Simulation summary

We ran r2SCAN meta-GGA on CdHfN$_{2}$ (P3m1, no. 156) and found that its crystallographic density D$_{x}$ is 9.71 g/cm3, its decomposition energy (negative if stable) is 129 meV atom⁻¹ and its E$_{coh}$ per atom is 5.22 eV atom⁻¹.
When Be$_{2}$AsN$_{3}$ (Imm2, no. 44) (temperature: 300, bands: hse06, carriers: holes, doping: 19) is calculated with r2SCAN's bands fitted to HSE06's (with spin-orbit coupling), the energy gap E$_{g}$ of the band structure used, at the HSE06+SOC level is 3.94 eV.
We ran a fit to the RPA's screening (on r2SCAN's bands) on MgBe$_{2}$N$_{2}$ (P$\bar{3}$m1, no. 164) and found that its inverse screening length is 1.46 Å⁻¹.
When Zn$_{2}$AlTaN$_{4}$ (Pna2$_{1}$, no. 33) is calculated with HSE06 hybrid DFT, the volume is 12 Å³/atom.
When Zr$_{5}$Ta$_{2}$Nb$_{5}$O$_{5}$N$_{15}$ (Cm, no. 8) is calculated with r2SCAN with the gap of HSE06, with independent particles, the k$_{film}$(248 nm) is 1.63 and the n (film, λ = 248 nm) is 2.82.
We ran r2SCAN meta-GGA on Lu$_{2}$Sn$_{4}$O$_{7}$ (P2$_{1}$, no. 4) and found that its heat of formation is -2.3 eV atom⁻¹.
When Ba$_{2}$AgO$_{4}$ (I4/mmm, no. 139) is calculated with r2SCANh, the volume is 16 Å³/atom.
We ran r2SCAN+rVV10 on the (021) surface of CdGa4As2Se4 (C222) and found that its surface energy is 0.7 J m-2.